| Formula | System | Theory | Remark | Lower of the two Si vibrational frequencies perpendicular to the path (host atoms fixed) [1/cm] | Wavenumber ν̃ of the higher of two localised Si modes across the path in a static lattice [1/cm] |
|---|---|---|---|---|---|
| the transition state for diffusion of Si into the stepped Mo(321) surface | 1.8 Si atoms/nm², between its most stable site on the surface and that 2.15 to 4.3 Å deep | rev-vdW-DF2 | a whole plane shifted sideways, so it may depend on the slab's size; the saddle leads to a state with a displaced host atom | 384 | 588 |